Computed values

TaTiCo (Ima2, orthorhombic) by WC (remark: doubtful: it includes the strain energy of another functional's geometry) => enthalpy of mixing ΔH_mix from the I4/mcm end members Ta2Co and Ti2Co 12.77 meV atom⁻¹